* BeGe5Sb2 [P-4m2], start: HSE06: G0W0 from HSE06 with spin-orbit coupling G0W0 class margin 0.76 eV, E_inv (G0W0, negative for inverted bands) 0.76 eV
* ZnSn2Sb2 [C2/m], start: HSE06: G0W0 from HSE06 with spin-orbit coupling G0W0 class margin 0.04 eV, E_inv (G0W0, negative for inverted bands) -0.04 eV, persistent inversion energy in the single-shot GW approximation -0.04 eV
* magnesium tin antimonide (MgSnSb2) [R3m], start: HSE06: G0W0 from HSE06 with spin-orbit coupling G0W0 class margin 0.19 eV
* GeSb2Po2Te2 [R-3m], start: HSE06: G0W0 from HSE06 with spin-orbit coupling G0W0 class margin 0.09 eV, E_inv (G0W0, negative for inverted bands) -0.09 eV, persistent inversion energy in the single-shot GW approximation -0.09 eV
* Na2Mg3Pb2 [Ibam], start: HSE06: G0W0 from HSE06 with spin-orbit coupling G0W0 class margin 0.33 eV, E_inv (G0W0, negative for inverted bands) -0.33 eV, persistent inversion energy in the single-shot GW approximation -0.33 eV
* mercury tin selenide (Hg2SnSe2) [R-3m], start: HSE06: G0W0 from HSE06 with spin-orbit coupling G0W0 class margin 0.54 eV
* Hg4PoTe3 [P-43m], start: HSE06: G0W0 from HSE06 with spin-orbit coupling G0W0 class margin 1.01 eV, E_inv (G0W0, negative for inverted bands) -1.01 eV, persistent inversion energy in the single-shot GW approximation -1.01 eV
* Sb [R-3m], start: HSE06: G0W0 from HSE06 with spin-orbit coupling G0W0 class margin 1.10 eV, E_inv (G0W0, negative for inverted bands) -1.10 eV, persistent inversion energy in the single-shot GW approximation -1.10 eV